Task: estimate the r2SCAN result for C15 Rh2La (on the lattice of LaPt2).
Answer: bulk modulus 106 GPa

When CdS (wurtzite, P63mc) at ambient pressure is measured, the bulk modulus is 62 GPa (298 K).
Task: estimate the PET-OMAD-S (machine-learned potential) result for wurtzite CdS in P63mc, hexagonal (at 3 GPa).
Answer: bulk modulus 73 GPa